- C14H10CuN6O4 in Cc: r2SCAN+rVV10 elastic stiffness C46 -2.4 GPa
- BaAgO<sub>2</sub> in P4/mmm: r²SCAN elastic stiffness C11 223 GPa, elastic stiffness C12 87.5 GPa, elastic stiffness C13 40.9 GPa, elastic stiffness C33 127 GPa, elastic stiffness C44 35.1 GPa, elastic stiffness C66 61.9 GPa
- CaYBiSe4 in P2/m: r2SCAN+rVV10 elastic stiffness C44 27.8 GPa, elastic stiffness C55 36.4 GPa, elastic stiffness C66 31.0 GPa, elastic stiffness C15 -15.9 GPa, elastic stiffness C25 8.7 GPa, elastic stiffness C35 -2.3 GPa
- PuCl3 in P63/m: r²SCAN elastic stiffness C11 55.8 GPa, elastic stiffness C12 21.5 GPa, elastic stiffness C13 33.8 GPa, elastic stiffness C33 74.1 GPa, elastic stiffness C44 28.5 GPa
- Na<sub>4</sub>Si<sub>23</sub> in Pm-3n: r²SCAN elastic stiffness C11 143 GPa, elastic stiffness C12 54.2 GPa, elastic stiffness C44 55.5 GPa
- YNiGe3 in Cmmm: r²SCAN elastic stiffness C11 194 GPa, elastic stiffness C12 67.7 GPa, elastic stiffness C13 48.7 GPa, elastic stiffness C22 261 GPa, elastic stiffness C23 50.8 GPa, elastic stiffness C33 184 GPa
- Sc<sub>4</sub>Co<sub>3</sub>Au in P4/mmm: r²SCAN elastic stiffness C11 180 GPa, elastic stiffness C12 60.6 GPa, elastic stiffness C13 68.7 GPa, elastic stiffness C33 182 GPa, elastic stiffness C44 64.0 GPa, elastic stiffness C66 59.2 GPa
- ZrNi<sub>3</sub>Zn<sub>9</sub> in C2/m: r²SCAN elastic stiffness C46 -1.1 GPa
- C<sub>12</sub>H<sub>14</sub>CoLiN<sub>10</sub>O<sub>2</sub> in C2/c: r2SCAN+rVV10 elastic stiffness C44 10.1 GPa, elastic stiffness C55 15.6 GPa, elastic stiffness C66 3.8 GPa, elastic stiffness C15 -7.7 GPa, elastic stiffness C25 -5.2 GPa, elastic stiffness C35 -8.5 GPa
- SrAu<sub>3</sub>Al<sub>2</sub> in Pnma: r²SCAN elastic stiffness C11 130 GPa, elastic stiffness C12 58.1 GPa, elastic stiffness C13 65.2 GPa, elastic stiffness C22 138 GPa, elastic stiffness C23 54.4 GPa, elastic stiffness C33 126 GPa
- Ca<sub>5</sub>Cu<sub>2</sub>Rh<sub>2</sub>O<sub>12</sub> in P1: r²SCAN elastic stiffness C45 9.3 GPa, elastic stiffness C46 8.0 GPa, elastic stiffness C56 15.2 GPa
- Zr<sub>2</sub>TaC<sub>3</sub> in Pnma: r²SCAN elastic stiffness C11 527 GPa, elastic stiffness C12 118 GPa, elastic stiffness C13 149 GPa, elastic stiffness C22 560 GPa, elastic stiffness C23 117 GPa, elastic stiffness C33 530 GPa
- ScHfGa4 in Immm: r²SCAN elastic stiffness C44 84.8 GPa, elastic stiffness C55 56.4 GPa, elastic stiffness C66 85.5 GPa
- Cs<sub>2</sub>Au<sub>2</sub>ZrTe<sub>4</sub> in C222: r2SCAN+rVV10 elastic stiffness C44 16.3 GPa, elastic stiffness C55 15.2 GPa, elastic stiffness C66 16.4 GPa
- C<sub>8</sub>H<sub>8</sub>Cl<sub>2</sub>O<sub>4</sub>S in P-1: r2SCAN+rVV10 elastic stiffness C44 10.2 GPa, elastic stiffness C55 6.0 GPa, elastic stiffness C66 6.8 GPa, elastic stiffness C14 0.9 GPa, elastic stiffness C15 1.1 GPa, elastic stiffness C16 1.4 GPa
- Ho6MnTe2 in P-62m: r2SCAN+rVV10 elastic stiffness C11 108 GPa, elastic stiffness C12 48.3 GPa, elastic stiffness C13 38.9 GPa, elastic stiffness C33 87.5 GPa, elastic stiffness C44 49.5 GPa